Computed values

[HSE06-D3(BJ)//r²SCAN+rVV10] (01-12) GaF3 at the fivefold site, reaction Ga* + 3 F* + 2 NH3(g) → Ga vacancy + GaF3(NH3)2(g) at a top Ga atom (originally bonded to 5 F), 2.01 nm² surface cell (remark: not checked against measurements): overall reaction energy per atom removed = 1.66 eV
[HISS] monoclinic HfO2 (P21/c), interstitial C, net spin 1 μB at charge -3 and 0 μB at charge -4, in a metastable form at charge -3 (remark: one charge is never the lowest (negative U); the same atoms are lower as another defect; an unsure charge correction; such barriers missed their lab check, and real ones can be far lower): classical capture barrier from the configuration-coordinate curves (electron capture at charge -3) = 0.06 eV, Marcus capture barrier (electron capture at charge -3) = 0.07 eV
[scalar-relativistic r²SCAN] free pair of neutral lutetium and osmium atoms, lowest state identified, spin-unrestricted SCF: expectation value of S² (0.45 Å apart) = 1.77, expectation value of S² (0.5 Å apart) = 1.76, expectation value of S² (0.6 Å apart) = 0.75, expectation value of S² (0.7 Å apart) = 0.75, expectation value of S² (0.8 Å apart) = 0.75, expectation value of S² (0.9 Å apart) = 0.75
[r2SCAN meta-GGA] Si substituting for Ti at the coincidence interface of C54 TiSi2(001) with Ta-terminated WC-type TaN(0001), 1 antisite per 1.38 nm², 7:19 surface-cell coincidence, twist 4.2°, TaN strain -1.2% and -1.8%, axes set so that a < b < c (remark: this method missed its lab check; an idealized interface, with no sites tried inside the TaN; the host has moments that may be an artifact; the conductor would break within itself first): Rice-Wang change in the work of separation per antisite atom (negative if embrittling) (antisite atom on the TaN fracture surface) = -0.73 eV, change in the work of separation per area (antisite atom on the TaN fracture surface) = -0.08 J/m²
[PBEsol on HSE06 geometries] monoclinic ZrO2 (P2_1/c), point defect La_Zr, charge +2, spin 3/2, about C1 symmetry, nucleus: O with 1 O at 2.10 Å and 4 Zr at 2.22 to 2.45 Å, 7.07 Å from the atom with the most spin (remark: a lower, rearranged state exists): isotropic ¹⁷O hyperfine coupling a = -17.0 MHz, axial ¹⁷O hyperfine coupling b (A∥ = a + 2b) = -20.4 MHz, quadrupole coupling eQVzz/h of ¹⁷O = -5.79 MHz, net spin on the atom (in its Voronoi cell) = 0.394 electrons
[ωB97M-V//PBE0-D3(BJ)] gas-phase reaction IrCp(C2H4)2 + H2 → IrH(C2H4)2 + CpH (remark: not checked against measurements): reaction enthalpy at 298 K = 194.0 kJ/mol, Gibbs energy of reaction at 298 K and 1 bar = 172 kJ/mol, Gibbs energy of reaction at 500 K and 1 bar = 156 kJ/mol, Gibbs energy of reaction at 700 K and 1 bar = 142 kJ/mol
[ωB97M-V/SMD//B3LYP-D4] the second intermediate in the aqueous cleavage of the Al-O bond of Al(OH)2(H2O)-OSi(OH)3 (a cluster model of a silicate of Al) by NH3, 3 further explicit waters, etchant at 1 mol/L, a path on which the metal first binds the new group; at this point: with the bond whole and a new group other than water on the metal: Al-O Wiberg bond order (bond to the leaving group) = 0.30, intrinsic atomic orbital charge on the central Al = 1.48 e, intrinsic atomic orbital charge on the leaving O = -0.86 e, Al-N Wiberg bond order (new bond) = 0.36
[HSE06 (partly with r²SCAN force constants) + T-matrix and Boltzmann transport] zinc-blende GaAs (F-43m), point defect Zn_i, +2 charge state, 1 × 10²⁰ defects per cm³, at 300 K within the relaxation time approximation, excluding scattering by free carriers (remark: the same calculation in r2SCAN missed its lab check on dopants that give free carriers; the defect's scattering is probably a little low): phonon frequency (below which 50% of the heat is carried) = 1.3 THz, phonon mean free path (below which 50% of the heat is carried) = 280 nm
[rev-vdW-DF2] the reaction CHCHCHCC* → CCHCHCC* + H* on Mo/N-terminated β-Mo2N(001) (remark: this method missed its lab check): activation barrier from the adsorbed reactant = 0.97 eV
[r²SCAN+rVV10] initially bare Pt(111), after adsorbing 5.0 O per nm², 0.80 nm² cell (remark: r2SCAN+rVV10's magnetism here may be an artefact): number of broken back bonds in the cell = 0.0
[rev-vdW-DF2] adsorbed Si3H8 on Si-terminated C54-TiSi2(111) (remark: some starts fell apart, so it may be short-lived): zero-point energy change on adsorption = -0.03 eV, net Bader charge on the adsorbate = -0.58 e, work function change on adsorption (one adsorbate per 1.36 nm²) = -0.08 eV, highest harmonic wavenumber of the adsorbate = 2154 cm-1
[GGA-PBEsol] ZrO2 in the tetragonal P42/nmc phase with 3.12% indium and 3.12% tantalum substitution on the cation sublattice, zero external stress, random alloy modelled by one Zr30InTaO64 SQS (remark: not checked against measurements): mean optical permittivity = 5.58
[r2SCAN meta-GGA] amorphous multicomponent oxide with In, Ga and Zn cations in a mole ratio of 2:2:1, O atom (bonded to 3 In; to 3 In and 1 Zn without the defect; 3.91 Å from the defect) at interstitial H (charge +1; as a hydroxyl; nearest metals Zn at 2.5 Å, Zn at 2.7 Å, Ga at 2.8 Å, In at 2.8 Å and In at 2.9 Å) (remark: such values missed their lab check; a learned potential made the glass): quadrupole coupling C_Q of ¹⁷O = 4.65 MHz, field-gradient asymmetry η = 0.17
[r²SCAN+rVV10] hydrogenated amorphous silicon carbonitride (SiCN:H) with 39% H (modelled as Si36N22C28H54), one HCl molecule, at one cell's lowest site, centred 2.7 Å from the nearest atom of the undisturbed glass, closest contact H to N 1.66 Å (remark: not checked against measurements; the glass is a bond-switching model; for the intact gas, which may also react with the glass): solution energy (from the free gas, negative if bound) = -0.61 eV, zero-point correction to the solution energy = 0.05 eV
[LAK on r²SCAN geometries] amorphous InGaZnO4, O atom (bonded to 3 In and 1 Zn; 3.92 Å from the defect) at interstitial H (charge -1; as H on metal; nearest metals In at 1.9 Å, In at 2.0 Å, Zn at 3.3 Å, Zn at 3.3 Å and Ga at 3.3 Å) (remark: such values missed their lab check; a learned potential made the glass; usually not the lowest form at this charge): quadrupole coupling C_Q of ¹⁷O = 3.33 MHz
[r2SCAN meta-GGA] amorphous multicomponent oxide with In, Ga and Zn cations in a mole ratio of 5:1:3, In atom (bonded to 6 O; 3.68 Å from the defect) at an O vacancy holding one H (charge +1; as H on metal; the missing O was bonded to 1 Ga and 2 Zn; nearest metals Ga at 1.8 Å, Zn at 2.0 Å, Zn at 2.3 Å, Zn at 2.9 Å and Zn at 3.2 Å) (remark: such values missed their lab check, which had only other elements; a learned potential made the glass): quadrupole coupling C_Q of ¹¹⁵In = 276 MHz, field-gradient asymmetry η = 0.62
[scalar-relativistic r²SCAN] free pair of neutral lithium and arsenic atoms, in the lowest electronic state located: highest occupied orbital energy (0.1 Å apart) = -9.06 eV, highest occupied orbital energy (0.125 Å apart) = -8.91 eV, highest occupied orbital energy (0.15 Å apart) = -8.74 eV, highest occupied orbital energy (0.2 Å apart) = -8.51 eV, highest occupied orbital energy (0.25 Å apart) = -8.44 eV, highest occupied orbital energy (0.3 Å apart) = -8.40 eV
[ωB97M-V//ωB97X-D3(BJ)] gaseous GeMe2(NC4H8), name: dimethyl(pyrrolidino)germanium (remark: not checked against measurements): adiabatic electron affinity = 1.37 eV
[HSE06-D3//r²SCAN+rVV10] IF5 bound to hydroxylated α-Al2O3(0001), areal density of bridging OH 15.3/nm², adsorbed without dissociation, 0.73/nm² (remark: not checked against measurements): adsorption energy (negative if bound) = -1.33 eV
[r²SCAN-D4//ωB97X-D3(BJ)] gas-phase ion-pair formation e⁻ + BMe2(OH) → BMe2⁺ + OH⁻ + e⁻ (remark: not checked against measurements): thermochemical threshold energy at 0 K = 10.61 eV
[ωB97M-V/SMD//B3LYP-D4] second transition state in the aqueous oxidation of the Si-Si bond of Si(GeH3)2(OH)-SiH3 (a cluster model of SiGe) by peracetic acid, 3 further explicit waters, etchant at 1 mol/L, multistep oxidation; at this point: Si-O forms, Si-Si breaks and O-O breaks: Si-Si Wiberg bond order (bond to the leaving group) = 0.80, intrinsic atomic orbital charge on the central Si = 0.84 e, intrinsic atomic orbital charge on the leaving Si = 0.36 e
[scalar-relativistic PBE0] free pair of neutral sodium and rhenium atoms, lowest electronic state found, relative to the separated-atom limit (remark: not checked against measurements): interaction energy (0.6 Å apart) = 654.5 eV, interaction energy (0.7 Å apart) = 376.5 eV, interaction energy (0.8 Å apart) = 231.0 eV
[PBEsol ΔSCF on r²SCAN+rVV10 geometries] p(2×1)-O/Mo(110) (0.5 ML, threefold hollow), O atom (bonded to C, and to Mo of the surface) of intact adsorbed tricarbonyl(1,3-cyclohexadiene)ruthenium, surface coverage 0.89 nm⁻² (remark: not checked against measurements; at best metastable, as a reacted form is lower): core-level O 1s binding-energy shift (relative to O bonded to C in gaseous Ru(chd)(CO)3, after adding the adsorbate-free surface's work function) = -2.63 eV
[r2SCAN meta-GGA] B-Ta2O5, point defect B_i (remark: this charge state isn't settled): distance from the B atom to its nearest neighbour, O (charge -1) = 1.39 Å